Simulation summary

- TiW2 (space group I4/mmm), (110) surface, thickness t = 11.1 Å: rev-vdW-DF2 (remark: doubtful: it includes the strain energy of another functional's geometry) E_surf 2.9 J/m²
- Cs2PtF6 (space group P-3m1), (11-20) surface, thickness t = 12.4 Å: DFT-HSE06 calculated minimum vertical band gap 4.489 eV
- SnSi11 (space group C222), neutral interstitial F (F_i), cell size N_atoms = 24: HLE16 calculated largest spacing between adjacent energy levels near the Fermi level 0.642 eV, calculated occupied-unoccupied gap 0.000 eV
- cinnabar-type HgSe: r2SCAN+rVV10 calculated largest spacing between adjacent energy levels near the Fermi level 1.061 eV, calculated occupied-unoccupied gap 1.061 eV [experimental value: HgSe (F-43m): band gap = 0.0 eV (zero-gap material)]
- lithium niobite (LiNbO2), Re incorporated on the Li sublattice (ReLi), 1/8 substitution: r2SCAN+D3(BJ) substitution energy 9.3 eV
- Hf2Pd (space group Fd-3m), neutral interstitial Pd (Pd_i), 24-site supercell, μ_Hf at the Hf-rich limit: PET-MAD-S 1.6 (machine-learned potential) formation enthalpy 1.7 eV
- CoNi2Ir (space group P4/mmm): DFT (LDA) DOS near EF (about ±0.4 eV) 1.589 states/eV per atom, spin polarization near the Fermi level -23.78 %, highest spin magnetic moment among all atomic sites 1.549 μ_B
- BaMg2Au (space group R3m), Pd substituting for Au, 1 in 8: DFT-PBEsol substitution energy 0.1 eV
- Hf3Se4Te2 (space group C2/m), neutral Hf vacancy (VHf) (next to 3 Se and 3 Te), 27-atom simulation cell, with respect to the elemental phases: r2SCAN+rVV10 (remark: doubtful: it includes the strain energy of another functional's geometry) formation enthalpy 5.1 eV
- MgBi2 (space group C2/m), neutral Bi antisite on the Mg site (BiMg), cell size N_atoms = 36: DFT-r2SCAN (remark: doubtful: the cells may differ in a second way, such as a distortion that only some of them made, so their differences needn't come from the stated change) mean outward relaxation of the nearest neighbours around the defect 0.123 Å, largest displacement magnitude among host-lattice atoms 0.547 Å
- SbSeCl (space group P2_1/m), isolated sheet, 1-layer-thick film: HSE12s calculated minimum vertical band gap 2.000 eV
- Mo3Cu4Al4 (space group Cm), Co incorporated on the Cu sublattice (CoCu) (site 4 of 4), 1/12 substitution: DFT-PBEsol DOS near EF (about ±0.4 eV) 0.558 states/eV per atom
- CaCu2S2 (space group P-3m1), Se incorporated on the S sublattice (SeS), 1/18 substitution: DFT-r2SCAN lattice constant a 3.905 Å, unit-cell edge length c 6.523 Å, average bond length at the dopant site (4 nearest neighbors) 2.496 Å, volumetric strain based on volume per atom 0.807 %
- clinopyroxene MgGeO3, Ru incorporated on the Ge sublattice (RuGe), 1/8 substitution: DFT-PBEsol calculated occupied-unoccupied gap 0.699 eV
- SrS3 (space group Aea2), (010) surface, thickness t = 12.1 Å: optB88-vdW E_vac − E_CBM 3.9 eV
- TiPt7 (space group I4/mmm), (100) surface, 3.9 Å film: DFT (LDA) calculated VBM–CBM gap 0.0 eV
- In4HfSn2O12 (space group P1): r2SCAN+rVV10 (remark: doubtful: it includes the strain energy of another functional's geometry) formation energy referenced to the P1 phases of In4Sn3O12 and In4Hf3O12 -6.749 meV atom⁻¹
- Co2NiPd2Si10 (space group Immm): DFT-r2SCAN DOS near EF (about ±0.4 eV) 0.190 states/eV per atom, formation energy referenced to the Immm phases of Co2Ni3Si10 and Co2Pd3Si10 7.429 meV atom⁻¹
- SrRuO3 (space group I4/mcm), Al incorporated on the Ru sublattice (AlRu), with 25% aluminum: DFT-r2SCAN lattice constant a 5.463 Å, unit-cell edge length c 7.874 Å, average bond length at the dopant site (6 nearest neighbors) 1.914 Å, volumetric strain based on volume per atom -3.130 %
- NaBaScSi2O7 (space group P2_1/m), N incorporated on the O sublattice (NO) (site 1 of 5), 1/14 substitution: SCAN+rVV10 total spin magnetic moment of the cell 1 μ_B, highest spin magnetic moment among all atomic sites 0.557 μ_B
- Pt4Ni4Ga (space group I4/mmm): DFT-PBEsol lowest zone-center optical phonon frequency (negative if imaginary) 99.57 cm-1
- Cu4Hg2Ge2Te3S5 (space group Pm): DFT-PBEsol formation energy referenced to the Pmn21 phases of Cu2HgGeS4 and Cu2HgGeTe4 38.80 meV atom⁻¹
- Ti2Ir2Au (space group P4/mbm), neutral Au antisite on the Ir site (AuIr), cell size N_atoms = 30: r2SCAN+D3(BJ)+SOC DOS near EF (about ±0.4 eV) 0.547 states/eV per atom
- Pd2In (space group Pnma): DFT-r2SCAN DOS near EF (about ±0.4 eV) 0.366 states/eV per atom